Simulation summary

Calculations on ZrRu$_2$N$_3$ (space group No. 123) with DFT-LDA yield a net moment of 0.0 μB/atom.

With r2SCAN meta-GGA, we obtain for Sn$_3$Ge$_3$SiC (space group No. 6) (remark: doubtful: it includes the strain energy of another functional's geometry) an energy of formation of 0.5 eV/atom.